{"compound": "silicon(IV) selenide (SiSe2)", "space_group": "C222_1, orthorhombic", "method": "r2SCAN+D4", "computed E_g (direct) [eV]": 2.311}
{"compound": "RbCdClBr2", "space_group": "P2_1/m, monoclinic", "system": "(001) in-plane biaxial strain of -1.5%", "method": "LAK", "computed E_g (direct) [eV]": 3.941}
{"compound": "antimony(III) sulfide (Sb2S3)", "space_group": "Pmn2_1, orthorhombic", "experiment": "Sb2S3 (Pnma): smallest direct gap = 1.72 eV (single crystal, optical absorption)", "method": "MS0", "computed E_g (direct) [eV]": 1.621}
{"compound": "Zn3WN4", "space_group": "I-42m, tetragonal", "method": "TASK", "computed E_g (direct) [eV]": 3.046}
{"compound": "Cs3AuI2", "space_group": "I4/mmm, tetragonal", "method": "WC", "computed E_g (direct) [eV]": 2.970}
{"compound": "monoclinic zirconium(IV) molybdate", "space_group": "C2/c, monoclinic", "system": "+2% [100] uniaxial strain", "method": "HISS", "computed E_g (direct) [eV]": 5.130}
{"compound": "AcSBr", "space_group": "P4/nmm, tetragonal", "system": "+2.4% [001] uniaxial strain", "method": "r2SCANh", "computed E_g (direct) [eV]": 4.416, "E_strained − E_unstrained [meV per atom]": 4.209, "σ_uniaxial (tensile > 0) [GPa]": 1.797}
{"compound": "WZ aluminium arsenide", "experiment": "AlAs (zincblende, F-43m): smallest direct gap = 3.0 eV", "method": "DD-PBE0", "computed E_g (direct) [eV]": 2.371}
{"compound": "AgTlGeSe4", "space_group": "I-4", "method": "HSE06", "computed E_g (direct) [eV]": 1.139}
{"compound": "SnGeSi6", "space_group": "Pmm2, orthorhombic", "system": "shear strain of +4.5% between the [010] and [001] directions", "method": "GFN1-xTB (tight binding)", "remark": "doubtful: the gap is so narrow that the bands may be crossed or inverted", "computed E_g (direct) [eV]": 0.254}
{"compound": "NiAs-type BaO", "space_group": "P63/mmc", "experiment": "BaO (NaCl type, Fm-3m): smallest direct gap = 3.98 eV (single crystal, 2 K, direct gap at X point)", "method": "HSE06", "computed E_g (direct) [eV]": 3.870}
{"compound": "K3ScCl6", "space_group": "R-3, rhombohedral", "system": "+2.4% [0001] uniaxial strain", "method": "HSE06", "computed E_g (direct) [eV]": 5.869, "E_strained − E_unstrained [meV per atom]": 1.011, "σ_uniaxial (tensile > 0) [GPa]": 0.433}
{"compound": "lithium hexafluorobismuthate (LiBiF6)", "space_group": "P312, trigonal", "method": "HISS", "computed E_g (direct) [eV]": 6.651}
{"compound": "Cs2CoS2F", "space_group": "P-3m1, trigonal", "system": "+2.25% [0001] uniaxial strain", "method": "LDA", "computed E_g (direct) [eV]": 0.936}
{"compound": "Se2Te", "space_group": "C2, monoclinic", "method": "HSE06+D3", "computed E_g (direct) [eV]": 1.853}
{"compound": "TiRuFeGe", "space_group": "F-43m", "method": "HSE06", "computed E_g (direct) [eV]": 1.493}
{"compound": "Zn2GaNO2", "space_group": "Cmc21", "method": "LDA", "computed E_g (direct) [eV]": 1.383}
{"compound": "Mg4HfGeO8", "space_group": "F-43m, cubic", "method": "HSE06", "computed E_g (direct) [eV]": 5.184}
{"compound": "BeCuP", "space_group": "R-3m, rhombohedral", "method": "HSE06", "computed E_g (direct) [eV]": 2.233}
{"compound": "RbSrIrH6", "space_group": "F-43m, cubic", "method": "HSE12", "computed E_g (direct) [eV]": 4.898}
{"compound": "InAl3N4", "space_group": "P3m1, trigonal", "system": "at 4 GPa", "method": "HSE06", "computed E_g (direct) [eV]": 2.650}
{"compound": "AuAlSe2", "space_group": "P42/m", "system": "on the lattice of AgAlSe2", "method": "PBEsol", "computed E_g (direct) [eV]": 2.928}
{"compound": "K3AuO2", "space_group": "Ibam", "method": "HSE06", "computed E_g (direct) [eV]": 3.409}
{"compound": "Ga2MoWO8F2", "space_group": "P-4m2", "system": "+1.6% uniaxial strain along [100], other dimensions held", "method": "DSH", "computed E_g (direct) [eV]": 6.722}